Simulation summary

[r2SCAN+rVV10] europium oxyiodide (EuOI) (P4/nmm, no. 129): Fermi-level DOS projected onto Eu 5d orbitals (per eV per Eu atom) = 0.036, Fermi-level DOS projected onto Eu 4f orbitals (per eV per Eu atom) = 1.23, Fermi-level DOS projected onto O 2p orbitals (per eV per O atom) = 0.17, Fermi-level DOS projected onto I 5p orbitals (per eV per I atom) = 0.59
[r²SCAN] Zr6InAl (Pm-3): Fermi-level DOS projected onto Zr 4d orbitals (per eV per Zr atom) = 1.25, Fermi-level DOS projected onto In 5s orbitals (per eV per In atom) = 0.031, Fermi-level DOS projected onto In 5p orbitals (per eV per In atom) = 0.37, Fermi-level DOS projected onto Al 3p orbitals (per eV per Al atom) = 0.33
[r2SCAN+rVV10] Cs2HgBr (Cmcm, no. 63): Fermi-level DOS projected onto Hg 5d orbitals (per eV per Hg atom) = 0.004, Fermi-level DOS projected onto Br 4p orbitals (per eV per Br atom) = 0.016
[r²SCAN] AgIn6Ga2 (C2/m): Fermi-level DOS projected onto Ag 4d orbitals (per eV per Ag atom) = 0.053, Fermi-level DOS projected onto In 5s orbitals (per eV per In atom) = 0.11, Fermi-level DOS projected onto In 5p orbitals (per eV per In atom) = 0.28, Fermi-level DOS projected onto Ga 4s orbitals (per eV per Ga atom) = 0.095, Fermi-level DOS projected onto Ga 4p orbitals (per eV per Ga atom) = 0.28